Simulation summary

Within r2SCAN, a neutral missing Sc atom (site 3 of 3) in monoclinic ordered Sc$_{0.5}$Al$_{0.5}$N in Cm (36 atoms per supercell) is found to have an average outward movement of the atoms coordinating the defect site of 0.105 Å and a maximum change in position of a host atom of 0.139 Å.

Within LDA, an atomically thin sheet of 1T-tin diselenide in P$\bar{3}$m1 (5-layer) is found to have a calculated VBM–CBM gap of 0.4 eV. Experiment gives bulk SnSe2 (CdI2 type (C6), P-3m1) a band gap of 1.0 eV (indirect).

monoclinic Tl$_{6}$Al$_{2}$Ga$_{4}$S$_{3}$Se$_{9}$ in Cm was studied in PBE+D3(BJ) (remark: doubtful: the gap is so narrow that the bands may be inverted), where its CBM effective mass equals 0.06 mₑ.

Within PBE, trigonal manganese(II) metaphosphate in P$\bar{3}$1m is found to have a highest spin magnetic moment among all atomic sites of 4.904 Bohr magnetons.